Simulation summary

- cubic antiperovskite Sr<sub>3</sub>NBi: GGA-PBEsol average volume per atom 27.8 Å^3/atom
- KHgAs (P6<sub>3</sub>/mmc): GGA-PBEsol Voigt–Reuss–Hill shear modulus 16.88 GPa, polycrystalline Young's modulus (Hill) 42.49 GPa, elastic tensor component C<sub>11</sub> 86.39 GPa, elastic tensor component C<sub>12</sub> 41.29 GPa, elastic tensor component C<sub>13</sub> 9.09 GPa, elastic tensor component C<sub>33</sub> 28.00 GPa
- CaCd<sub>2</sub>As<sub>2</sub> (P-3m1): HSE06 calculated bandgap 1.15 eV
- CsCl-type YAg: LDA (remark: without LO-TO splitting) highest Γ-point phonon frequency 128 cm-1
- Ti<sub>2</sub>RuAl (P4/mmm), same cell size and shape as Ti<sub>2</sub>RuCu: r²SCAN elastic tensor component C<sub>13</sub> 174.4 GPa, elastic tensor component C<sub>33</sub> 240.4 GPa, elastic tensor component C<sub>44</sub> 99.70 GPa, ν (Hill average) 0.331, longitudinal acoustic velocity (polycrystalline average) 6.885 km s⁻¹, transverse wave speed c<sub>T</sub> in a polycrystalline solid 3.457 km s⁻¹
- Al<sub>2</sub>GaN<sub>3</sub> (I4/mmm): PET-OMAD-S (machine-learned potential) Voigt–Reuss–Hill shear modulus 182.9 GPa, polycrystalline Young's modulus (Hill) 441.9 GPa, elastic tensor component C<sub>11</sub> 556.0 GPa, elastic tensor component C<sub>12</sub> 30.52 GPa, elastic tensor component C<sub>13</sub> 176.3 GPa, elastic tensor component C<sub>33</sub> 391.6 GPa
- MoZr<sub>3</sub>N<sub>4</sub> (P-6m2): GGA-PBEsol resistivity ρ at 300 K 114.1 uOhm cm
- BaAlSiH (Cm): GGA-PBEsol (remark: doubtful) lattice constant a 7.446 Å, cell parameter along the b axis 4.301 Å, mean nearest-neighbour (NN) spacing 2.140 Å
- potassium (Fm-3m): GGA-PBEsol compression modulus 4 GPa; vs lab value: K (phase not stated): bulk modulus = 3.2 GPa (measurement temperature between 1 and 300 K)
- K<sub>4</sub>Mg<sub>4</sub>Sb<sub>3</sub>P (I4mm): rev-vdW-DF2 calculated bandgap 1.17 eV
- beta-cobalt aluminide: LAK average volume per atom 11.5 Å^3/atom
- vanadium diboride (P6/mmm), same cell size and shape as TaB<sub>2</sub>: GGA-PBE average DOS within approximately ±0.2 eV of the Fermi level 0.584 states/eV per atom, mean carrier speed at the Fermi energy 3.799 10⁵ m/s, isotropically averaged Drude plasma energy 5.250 eV, Drude ħω_p (ab-plane component) 4.949 eV, intraband plasma energy for polarisation parallel to the c axis 5.806 eV, ⟨ρλ⟩ (orientational average) 7.573 10⁻¹⁶ Ω m²
- tantalum (Im-3m), (001)-plane biaxial strain: +1%, cell clamped out of plane: spline MEAM (force field) elastic strain energy 5.339 meV/atom, mean in-plane stress (negative in compression) 4.499 GPa
- IrCuAl<sub>2</sub> (P4/mmm), same cell size and shape as NiCuAl<sub>2</sub>: LDA frequency of the lowest Γ-point optical mode (negative values denote imaginary frequencies) 145.4 cm-1
- moissanite-6H (silicon carbide), under uniaxial strain of +1.6% in the [0001] direction: BLYP calculated bandgap 2.25 eV; vs lab value: unstrained SiC (6H, P63mc): band gap = 3.0 eV (298 K)
- lead sulfide (P4<sub>2</sub>/mmc): r²SCAN average DOS within approximately ±0.2 eV of the Fermi level 0.550 states/eV per atom, mean carrier speed at the Fermi energy 3.244 10⁵ m/s